| crystal | space group | system | theory | remark | result |
|---|---|---|---|---|---|
| non-crystalline Nb2O5 | - | one Ne atom, at one cell's lowest site, centred 2.61 Å from the nearest atom of the undisturbed glass, closest contact Ne to O 2.67 Å | PBE0-D3(BJ) on r2SCAN+rVV10 geometries | not checked against measurements; a learned potential made the glass | dissolution energy (referenced to the free gas, negative if favorable) 0.05 eV |
| amorphous SiOₓ with x = 1.75 (modelled as Si40O70) | - | one Ar atom, at one cell's lowest site, centred 3.17 Å from the nearest atom of the undisturbed glass, closest contact Ar to O 3.24 Å | rev-vdW-DF2 on r2SCAN+rVV10 geometries | not checked against measurements; the glass is a bond-switching model | dissolution energy (referenced to the free gas, negative if favorable) -0.22 eV |
| densified non-crystalline SiO2 | - | one CO molecule, at one cell's lowest site, centred 2.99 Å from the nearest atom of the undisturbed glass, closest contact O to O 2.91 Å | PBE0-D3(BJ) on r2SCAN+rVV10 geometries | not checked against measurements; the glass is a bond-switching model | dissolution energy (referenced to the free gas, negative if favorable) -0.30 eV |
| scandium trialuminide | Pm-3m | substitutional lithium impurity at the aluminum site (LiAl), rich limits set by the pure elements or spontaneous vacancies, ignoring other compounds | optB86b-vdW on r2SCAN geometries | not checked against measurements | Li impurity formation energy in the Al-rich limit, referenced to bulk Li 0.25 eV; Li impurity formation energy in the Sc-rich limit, referenced to bulk Li -0.39 eV |
| borosilicate glass with four B to 15 Si (modelled as Si30B8O72) | - | one H2 molecule, at one cell's lowest site, centred 2.86 Å from the nearest atom of the undisturbed glass, closest contact H to O 2.61 Å | r2SCAN+rVV10 | not checked against measurements; the glass is a bond-switching model | dissolution energy (referenced to the free gas, negative if favorable) -0.13 eV; vibrational zero-point contribution to the solution energy E_sol 0.07 eV |
| borosilicate glass with 4 B per 15 Si and one extra Zn atom | - | charge +2, Fermi level at mid-gap, mean over cells' lowest sites | PBEsol on r2SCAN geometries | not checked against measurements; the glass is a bond-switching model | formation energy in the Zn-rich limit (bulk Zn reference) 3.27 eV; formation energy with μ_Zn set to the energy of an isolated Zn atom 1.69 eV |
| HfN | Fm-3m | F trapped at a vacancy of Hf, F next to 3 Hf and 4 N, including the vacancy's formation, F taken from F2 gas, removed Hf referred to the pure element | DFT-r2SCAN | not checked against measurements | solution energy without ZPE correction -0.19 eV; ZPE-corrected solution energy -0.14 eV |
| non-crystalline Si2N2O | - | one H2 molecule, at one cell's lowest site, centred 3.18 Å from the nearest atom of the undisturbed glass, closest contact H to O 2.82 Å | PBE0-D3(BJ) on r2SCAN+rVV10 geometries | not checked against measurements; a learned potential made the glass | dissolution energy (referenced to the free gas, negative if favorable) -0.20 eV |
| a-SiBCN (8 at.% H, Si28B24N54C8H10 supercell) | - | one Ar atom, at one cell's lowest site, centred 3.13 Å from the nearest atom of the undisturbed glass, closest contact Ar to H 3.15 Å | PBE0-D3(BJ) on r2SCAN+rVV10 geometries | not checked against measurements; the glass is a bond-switching model; bonds of the glass change; counted from a lower form of the glass | dissolution energy (referenced to the free gas, negative if favorable) -0.24 eV |
| Ti | P63/mmc | C trapped at a vacancy, C next to 6 Ti, including the vacancy's formation, C taken from CH4 with release of H2 | DFT-r2SCAN | not checked against measurements; a site further from the vacancy may bind it more | solution energy without ZPE correction 1.75 eV; ZPE-corrected solution energy 1.19 eV |
| hydrogenated amorphous silicon carbonitride (SiCN:H) with 21% H (modelled as Si46N32C26H28) | - | one CO molecule, at one cell's lowest site, centred 2.15 Å from the nearest atom of the undisturbed glass, closest contact O to H 2.08 Å | r2SCAN on r2SCAN+rVV10 geometries | not checked against measurements; the glass is a bond-switching model; for the intact gas, which may also react with the glass | dissolution energy (referenced to the free gas, negative if favorable) 0.41 eV |
| TaSi2 | P6222 | Pt on Si's site, rich limits set by the pure elements or spontaneous vacancies, ignoring other compounds | DFT-r2SCAN | not checked against measurements | Pt impurity formation energy in the Ta-rich limit, referenced to bulk Pt -0.23 eV; Pt impurity formation energy in the Si-rich limit, referenced to bulk Pt 0.46 eV |